DFT results

- CuSiP2 (space group I-42d, no. 122): PET-MAD-S 1.6 (machine-learned potential) C44 32.20 GPa, Poisson's ratio (Hill) 0.371, polycrystalline P-wave velocity 5.954 km/s, polycrystalline shear wave velocity 2.694 km/s, elastic-constant Debye temperature T_D 347.2 K
- CdSnSSe (space group P-6m2): PBEsol+U C44 15.62 GPa, Poisson's ratio (Hill) 0.369, polycrystalline P-wave velocity 3.878 km/s, polycrystalline shear wave velocity 1.765 km/s, elastic-constant Debye temperature T_D 207.2 K
- Sc4AgAl3 (space group I4/mmm, no. 139): PET-OMat-S (machine-learned potential) (remark: doubtful: it relaxed to a cell whose proportions differ from the given one's by over 8%) C44 74.00 GPa, Poisson's ratio (Hill) 0.299, polycrystalline P-wave velocity 5.633 km/s, polycrystalline shear wave velocity 3.017 km/s, elastic-constant Debye temperature T_D 371.0 K
- Ti4AsSiN2 (space group P-6m2): PET-OMat-S (machine-learned potential) C44 129.9 GPa, Poisson's ratio (Hill) 0.296, polycrystalline P-wave velocity 7.290 km/s, polycrystalline shear wave velocity 3.923 km/s, elastic-constant Debye temperature T_D 558.6 K
- PtV2Si2 (space group P4/mbm, no. 127): MACE-MPA-0 (machine-learned potential) C44 116.2 GPa, Poisson's ratio (Hill) 0.275, polycrystalline P-wave velocity 5.737 km/s, polycrystalline shear wave velocity 3.198 km/s, elastic-constant Debye temperature T_D 443.5 K
- LaZnGa (space group P4/nmm): PET-OMAD-S (machine-learned potential) C44 12.20 GPa, Poisson's ratio (Hill) 0.319, polycrystalline P-wave velocity 3.763 km/s, polycrystalline shear wave velocity 1.940 km/s, elastic-constant Debye temperature T_D 230.6 K
- Sr2PtRh3 (space group R-3m, no. 166): MACE-MPA-0 (machine-learned potential) C44 47.03 GPa, Poisson's ratio (Hill) 0.300, polycrystalline P-wave velocity 4.261 km/s, polycrystalline shear wave velocity 2.279 km/s, elastic-constant Debye temperature T_D 280.8 K
- LaPtGe2Al (space group I4mm): SevenNet-l3i5 (machine-learned potential) C44 21.70 GPa, Poisson's ratio (Hill) 0.387, polycrystalline P-wave velocity 3.935 km/s, polycrystalline shear wave velocity 1.687 km/s, elastic-constant Debye temperature T_D 207.3 K